First-principles data

Formula & Space group & System & Functional & Remark & Result \\
\hline
Ga at an Hf site in a-Hf₄₁Si₁₁N₄₈ & - & mean of the per-site values & r2SCAN & not checked against measurements; a learned potential made the glass; some hops differ from the host atom's; only 1 site gave a value; sites were chosen for an easy hop of the host's atom & vacancy binding energy, E_b, with a neighbouring Hf vacancy (positive if attractive) -0.07 eV; vacancy-mechanism activation energy referenced to Hf self-diffusion, ΔE_m − E_b with E_b positive for attraction -0.82 eV \\
partially Cl-substituted H–Si(111), one H per top Si atom before 5.2 H→Cl exchanges per nm² & - & one impact of a neutral 25 eV Ar atom, normal-incidence trajectory, lateral offset 1.16 Å from Cl (2.0 Å above top) and 1.16 Å from Si (0.1 Å below top), T = 0 K & r2SCAN & not checked against measurements; one trajectory, not a mean & net energy change of the relaxed slab plus any departed species at rest, relative to the pristine slab and the free projectile 4.10 eV \\
alpha-Al2O3 & R-3c & Ca on Al's site next to F on O's site, charge +2, spin 1, about C1 symmetry, nucleus: O with 3 Al at 1.86 to 1.96 Å, 1 O at 2.13 Å and 1 Ca at 2.14 Å, 2.13 Å from the atom with the most spin, mean of 2 alike & HSE06 & - & isotropic ¹⁷O HFCC -33.4 MHz; ¹⁷O anisotropic HFCC A_aniso (A∥ = A_iso + 2A_aniso) -36.2 MHz; eQV_zz/h at the ¹⁷O nucleus -6.84 MHz; η 0.26; net unpaired spin inside the atomic Voronoi polyhedron 0.433 electrons; N_s↑ − N_s↓ in the atom's PAW sphere 0.011 electrons \\
intact Si-O bond near the interface of nitrogen-treated SiO₂ on Si(001) & - & 0.9 Å into the amorphous SiO2 from interface 1, total charge 0, reaction: among the atoms of Si-O + HF, a step that breaks F-H and forms Si-F and O-H & r²SCAN + harmonic transition-state theory & one path at one site in one model; a more direct path may be much lower; only H's modes are counted, with one too many at the saddle; no tunnelling; not checked against measurements & ratio of forward rate constants for H and D, k_f(H)/k_f(D), at 125 °C 1.0; ratio of forward rate constants for H and D, k_f(H)/k_f(D), at 400 °C 1.0; deuterium kinetic isotope effect (k_H/k_D) for the backward reaction at 125 °C 1.1; deuterium kinetic isotope effect (k_H/k_D) for the backward reaction at 400 °C 1.0 \\
wurtzite Al₀.₇₅Sc₀.₂₅N co-doped with Si on 8.33% of cation sites and C on 8.33% of anion sites & - & zero stress, single Al₃₂Sc₁₂Si₄C₄N₄₄ SQS, homogeneous polarization switching via the nonpolar h-BN-like phase & r²SCAN+rVV10 & this method missed its lab check; real films switch at far lower fields & intrinsic coercive field from the maximum slope of the switching path, forward 18.5 MV/cm; intrinsic coercive field from max. dE/dP along the path, backward switching 17.6 MV/cm \\
amorphous In2O3 & - & O atom (bonded to 3 In; to 4 In without the defect; 3.02 Å from the defect) at an O vacancy (charge 0; the missing O was bonded to 4 In; nearest metals In at 1.9 Å, In at 2.1 Å, In at 2.3 Å, In at 2.8 Å and In at 3.9 Å) & LAK on r²SCAN geometries & such values missed their lab check; a learned potential made the glass; the structure isn't a minimum in HSE06; it may ionize in a larger cell & ¹⁷O quadrupolar coupling constant C_Q 4.35 MHz \\
reaction CH3OH* → CH3* + OH* on Mo(110) precovered with 1.1 PhMe per nm² & - & 1.75 nm² surface supercell & rev-vdW-DF2 & - & length of the breaking C-O bond in the transition state 2.14 Å; modulus of the imaginary harmonic frequency of the transition structure on a rigid slab 384 cm⁻¹; Q_ads^TS (Bader, net) -0.46 e; zero-point vibrational energy correction to the forward reaction barrier -0.16 eV \\
Ir(acac)3(ads) on Ir(111) at a precoverage of 15.5 Zn nm⁻² & - & 1.61 nm² cell, acac: acetylacetonate & rev-vdW-DF2 & - & longest intra-adsorbate C-C bond length 1.51 Å; d(Ir–O) in the adsorbate 2.01 Å; d_max(C-O) within the adsorbate 1.29 Å \\
decomposition of RhCl₃* to RhCl₂* + Cl* over Al/Rh-terminated RhAl(110) in the presence of coadsorbed CH₃CH(CH₂)CH₃ (3.0 nm⁻²) & - & 1.01 nm² surface supercell & harmonic transition-state theory on optB88-vdW//rev-vdW-DF2 & the same calculation in rev-vdW-DF2 missed its lab check on clean surfaces' barriers; the layer rearranges into a higher form than its reference, and a lower one may exist; may be too fast, as any rise to the separated fragments isn't counted & log10(s_r) at 300 °C, with s_r the reactive sticking coefficient without blocking by the layer 0.0 \\
aluminium nitride (AlN) & - & O_N-Ti_Al pair, charge +1, spin 1/2, about Cs symmetry, nucleus: Al with 4 N at 1.89 to 1.90 Å, 3.18 Å from the atom with the most spin, mean of 2 alike & DD-PBE0 on HSE06 geometries & the isotropic part lacks core polarization & ²⁷Al Fermi contact coupling A_iso 3.74 MHz; ²⁷Al dipolar hyperfine coupling b (A_∥ = a_iso + 2b) 0.67 MHz \\
4H-carborundum & - & C_Si-Si_C pair, 4H polytype, charge +1, spin 1/2, on the hexagonal site of C and the quasi-cubic site of Si, about Cs symmetry, nucleus: Si with 4 C at 1.88 to 1.90 Å, 4.84 Å from the atom with the most spin, mean of 2 alike & r²SCAN on HSE06 geometries & - & net unpaired spin inside the atomic Voronoi polyhedron 0.016 electrons \\
α-cristobalite SiO2(101) with 2.4 OSiMe3 and 2.4 OH per nm² & - & C atom (in a molecule with no bond to the surface; bonded to N and 2 C; C-N 1.35 Å, C-C 1.40 to 1.41 Å) of intact adsorbed benzotriazole, coverage 0.61 per nm² & PBEsol ΔSCF on r²SCAN+rVV10 geometries & its lab check passed, but had no case like this; one of several forms of this termination & C 1s BE (vs. E_vac of the adsorbate-free surface, one-point calibration to experiment) 291.03 eV \\